Calculated properties

Cu2ZnSnS4 in I-4
functional: HSE06+D3
net magnetic moment: 0.00 μB/atom

orthorhombic Ca<sub>5</sub>Sn<sub>2</sub>As<sub>6</sub> in Pbam
functional: r²SCAN+rVV10
net magnetic moment: 0.00 μB/atom

orthorhombic Li<sub>2</sub>MnSiO<sub>4</sub> in Pmn2<sub>1</sub>
functional: r²SCAN+U
net magnetic moment: 0.00 μB/atom

rhombohedral CdIn<sub>4</sub>As<sub>4</sub>S in R3m
functional: r²SCAN+rVV10
net magnetic moment: 0.00 μB/atom

monoclinic Mn<sub>3</sub>FeP<sub>4</sub> in Pm
functional: DFT (r2SCAN)
net magnetic moment: 0.00 μB/atom

tetragonal NiIn<sub>2</sub> in I4/mmm
functional: DFT (r2SCAN)
net magnetic moment: 0.00 μB/atom

monoclinic CuVO<sub>3</sub> in C2/c
functional: r²SCAN+U
net magnetic moment: 0.00 μB/atom

trigonal Ti<sub>2</sub>N in P-31m
functional: DFT (r2SCAN)
net magnetic moment: 0.00 μB/atom